Simulation summary

Formula, Symmetry, Case, Theory, Remark, Result, measured
tetragonal YOCl, P4/nmm, -, DD-r²SCANH with spin-orbit coupling, -, difference between the lowest direct and fundamental band gaps (E_dir − Eg) in DD-r2SCANH 0.00 eV, -
Ga₇Hg₂Cu₇Cl₃₂, P1, -, HSE06, -, calculated direct band gap 1.98 eV; calculated electronic band gap Eg with SOC included 1.93 eV, -
ZnKSb(0001) surface, P6₃/mmc, terminated at a different atomic plane, r²SCAN+rVV10, may be polar, E_surf 0.8 J m-2, -
Nb3Sn8, C2/c, (001) surface, r²SCAN+rVV10, -, WF 4.2 eV, -
bismuth octaborate (Bi₂B₈O₁₅), P1̄, -, r2SCAN, -, depth of the hole polaron level 2.14 eV; hole self-trapping energy 0.65 eV, -
Be₃Te₂I₂, P4̄m2, -, HSE06, -, calculated direct band gap 2.94 eV, -
2H-barium nickelate, P6₃/mmc, neutral oxygen vacancy, r2SCAN, -, vacancy-induced change in total magnetic moment 0.00 μB, -
10^20.05 cm⁻³ Zn-doped BAs from growth at 900 °C and anion share 0.5, -, -, our DFT code (r²SCAN), -, log₁₀(p/cm⁻³) 20.05; acceptor energy level 0.0823 eV; decimal logarithm of the solubility in atoms per cubic centimetre 14.71; chemical potential excess over saturation 1.69 eV, -
ScPtB4, Cmmm, interstitial H, r2SCAN, -, binding energy of an extra hydrogen atom to the host lattice -0.85 eV; relaxation volume Ω_rel of an interstitial hydrogen atom 4.0 Å3; H-induced change in net cell magnetic moment (one atom added) 0.00 μB, -
Cu₃NiAs₂, P4mm, -, r2SCAN, -, mean atomic volume 13 Å^3/atom, -
diamond cubic Si, Fd-3m, (110) surface, r2SCAN, -, E_surf 1.7 J m-2, "surface energy 1.81 J/m² (single crystal, (110) face, double cantilever beam)"
Mg2Hg, Pnma, -, r2SCAN, -, crystallographic density Dx 6.60 g cm⁻³; formation energy with respect to competing phases -12 meV/atom; cohesive energy 1.52 eV per atom; density of states at the Fermi level 0.34 per eV per atom, -
BaSi2B2O8, Pnma, -, r2SCAN, -, net magnetic moment μ 0.0 Bohr magnetons per atom, -
BeZnTe₂, Pmn2₁, -, HSE06, -, calculated direct band gap 2.63 eV, -
10^20.6 cm⁻³ Nb-doped WS₂ from growth at 1100 °C and anion share 0.8, -, -, HSE06 defect energies with mass action, -, log₁₀(p/cm⁻³) 20.60; chemical potential excess over saturation -0.0411 eV, -
L12 GaPt₃(110) surface, -, -, r2SCAN, -, WF 5.0 eV, -
PbTi2SnO6, P4mm, (110) surface, r²SCAN+rVV10, -, E_surf 1.0 J m-2, -
SnIn₃Br₅, P1̄, -, r²SCAN+rVV10, -, crystallographic density Dx 4.90 g cm⁻³; formation energy with respect to competing phases 37 meV/atom; cohesive energy 2.83 eV per atom, -
10^19.33 cm⁻³ Be-doped GaSb from growth at 700 °C and anion share 1, -, -, VASP (PBEsol with hybrid band edges), -, log₁₀(p/cm⁻³) 19.33; base-10 logarithm of the compensating charge per cubic centimeter 16.58; chemical potential excess over saturation -0.377 eV, -
AlZr₃C₂ MAX phase, -, -, r2SCAN, -, mean atomic volume 16 Å^3/atom, -
In₃KCl₄, P2₁/m, -, TASK, -, calculated min. direct gap minus Eg (TASK mGGA) 0.24 eV, -
La₃Sr₂H₁₃, C2, -, r2SCAN, -, net magnetic moment μ 0.0 Bohr magnetons per atom, -
RhBiTe, P2₁3, -, r²SCAN+rVV10, -, crystallographic density Dx 10.45 g cm⁻³; formation energy with respect to competing phases -80 meV/atom; cohesive energy 4.06 eV per atom, "RhBiTe (pyrite type): density 10.61 g/cm³ (298 K, X-ray density)"
Ag/Pd(100) grown at 250 K with a flux of 0.2 ML s⁻¹, -, -, PBE, -, Ea for step descent 0.468 eV, -